Calculated properties

[r2SCAN+rVV10] C4H6AgN3 (I-42d), (100) facet, top layer 2 H, then NH2 (out of C2NH2), 2 C, 2 C (out of C2NH2) and 2 H, from the bulk band edges: E_vac − E_VBM = 5.62 eV
[HSE06] Li4GeO4 (Cmcm), (111) facet, top layer Li, then O and 2 Li, from the bulk band edges: E_vac − E_VBM = 5.96 eV
[r2SCAN] Sr4PdO6 (R-3c): cell volume per atom = 14.8 Å^3/atom
[r2SCAN] BaGa2O3S (Imm2), (010) facet, top layer 2 O, then 2 Ga, from the bulk band edges: electron affinity χ = 3.54 eV
[r2SCAN+U] BaFeF4 (Cmc2_1), (010) facet, top layer F, then F and Ba: height of occupied surface states above the valence-band maximum (VBM) = 0.18 eV, direction-averaged surface stress (tensile positive) = 0.0 N/m
[r2SCAN+rVV10 with HSE06 band edges] WMoS4 (Amm2), H at an interstitial site (H_i), in the growth regime where the defect forms most readily: ΔEf(q = +1) with the Fermi energy at the VBM = 1.38 eV, ΔEf(q = 0) with the Fermi energy at the VBM = 2.34 eV, ΔEf(q = -1) with the Fermi energy at the VBM = 3.56 eV
[r2SCAN+rVV10 with HSE06 band edges] RbPaS3 (Pm-3m), S vacancy, in the growth that favours it most (remark: further charges may be stable): defect formation enthalpy with the Fermi energy at midgap = 1.37 eV
[r2SCAN] ZrTi2Al4 (I4/mmm), (101) facet, top layer 2 Al, then Ti: WF = 4.44 eV
[r2SCAN+rVV10] TeSe2 (C2/m), (100) surface, ending in Se over Te: surface energy = 0.13 J m⁻²
[r2SCAN with HSE06 band edges] 1:2 ordered perovskite Ba3MgTa2O9, vacant O site (Va_O), crystallographic site 6i, (x, y, z) = (0.17, 0.83, 0.68) (remark: further charges may be stable): emission bandwidth at 300 K for hole capture by a center of charge +1 = 0.67 eV
[r2SCAN with HSE06 band edges] KAgO (I4/mmm), Nd on Ag's site (remark: further charges may be stable): emission bandwidth at 300 K for hole capture by a center of charge +1 = 0.49 eV
[r2SCAN with HSE06 band edges] InGa3N4 (P3m1), Si at the Ga position (Si_Ga), Wyckoff site 1b, x = 1/3, y = 2/3, z = 0.74: ε(0/+1) − Ev = 1.84 eV, Ec − ε(0/+1) = 0.02 eV